DFT results

| Crystal | Case | Functional | Remark | Result |
|---|---|---|---|---|
| InGaZnO4 in the amorphous phase | In atom (bonded to 6 O; 2.40 Å from the defect) at an O vacancy (charge +2; the missing O was bonded to 3 In and 1 Ga; nearest metals In at 2.2 Å, Ga at 2.2 Å, In at 2.4 Å, In at 2.9 Å and Zn at 3.5 Å) | r2SCAN meta-GGA | such values missed their lab check, which had only other elements; a learned potential made the glass | ¹¹⁵In nuclear quadrupole coupling constant (C_Q) -138 MHz; EFG asymmetry parameter η 0.70 |
| amorphous InGaZnO_x (In/Ga/Zn molar ratio 4/1/1) | In atom (with a share of the trapped electrons; neighbours O at 2.12, 2.16, 2.22 and 2.35 Å; nearest metal In at 2.86 Å; 1.89 Å from the defect) at an O vacancy (charge 0; the missing O was bonded to 3 In; nearest metals In at 1.5 Å, In at 1.9 Å, In at 2.9 Å, In at 3.5 Å and In at 3.7 Å) | r2SCAN meta-GGA | such values missed their lab check, which had only other elements; a learned potential made the glass; the structure isn't a minimum in HSE06 | ¹¹⁵In nuclear quadrupole coupling constant (C_Q) 292 MHz; EFG asymmetry parameter η 0.42 |
| amorphous indium zinc oxide with an atomic In:Zn ratio of 1:3 | In atom (bonded to 5 O; 3.18 Å from the defect) at an O vacancy holding two H (charge 0; as two H on metals; the missing O was bonded to 1 In and 3 Zn; nearest metals Zn at 1.9 Å, Zn at 2.1 Å, Zn at 2.2 Å, In at 2.3 Å and Zn at 3.0 Å) | HSE06 on r2SCAN geometries | such values missed their lab check, which had only other elements; a learned potential made the glass | ¹¹⁵In nuclear quadrupole coupling constant (C_Q) 302 MHz |
| amorphous InGaZnO_x (In/Ga/Zn molar ratio 4/2/3) | In atom (bonded to 5 O at 2.09 to 2.29 Å), defect-free, quenched sample 1 | r2SCAN with semicore states | such values missed their lab check, which had only other elements; a learned potential made the glass; the sign means little, as η is near 1 | ¹¹⁵In nuclear quadrupole coupling constant (C_Q) 96 MHz |
| In2O3 in the amorphous phase | In atom (bonded to 6 O; 3.58 Å from the defect) at an O vacancy (charge +2; the missing O was bonded to 4 In; nearest metals In at 2.2 Å, In at 2.5 Å, In at 2.9 Å, In at 3.0 Å and In at 3.6 Å) | LAK on r2SCAN geometries | such values missed their lab check, which had only other elements; a learned potential made the glass | ¹¹⁵In nuclear quadrupole coupling constant (C_Q) -155 MHz |
| amorphous indium gallium oxide with an atomic In:Ga ratio of 1:1 | In atom (with a share of the trapped electrons; neighbours O at 2.07, 2.13, 2.20 and 2.22 Å; nearest metal Ga at 2.99 Å; 1.97 Å from the defect) at an O vacancy (charge 0; the missing O was bonded to 3 In; nearest metals In at 1.8 Å, In at 2.0 Å, In at 2.0 Å, Ga at 3.2 Å and In at 3.6 Å) | HSE06 on r2SCAN geometries | such values missed their lab check, which had only other elements; a learned potential made the glass | ¹¹⁵In nuclear quadrupole coupling constant (C_Q) -221 MHz; EFG asymmetry parameter η 0.32 |
| amorphous In-Ga-Zn oxide (In:Ga:Zn = 3:1:2) | In atom (bonded to 5 O; 2.66 Å from the defect) at interstitial H (charge -1; as a hydroxyl; nearest metals Ga at 2.4 Å, In at 2.6 Å, In at 2.7 Å, Zn at 3.3 Å and In at 3.6 Å) | r2SCAN meta-GGA | such values missed their lab check, which had only other elements; a learned potential made the glass; it may ionize in a larger cell; metals trap two of the electrons, and in HSE06 such forms are almost never as stable as charge +1 | ¹¹⁵In nuclear quadrupole coupling constant (C_Q) 98 MHz; EFG asymmetry parameter η 0.62 |
| amorphous InGaZnO_x (In/Ga/Zn molar ratio 5/1/3) | In atom (bonded to 6 O; 3.68 Å from the defect) at an O vacancy holding one H (charge +1; as H on metal; the missing O was bonded to 1 Ga and 2 Zn; nearest metals Ga at 1.8 Å, Zn at 2.0 Å, Zn at 2.3 Å, Zn at 2.9 Å and Zn at 3.2 Å) | r2SCAN meta-GGA | such values missed their lab check, which had only other elements; a learned potential made the glass | ¹¹⁵In nuclear quadrupole coupling constant (C_Q) 276 MHz; EFG asymmetry parameter η 0.62 |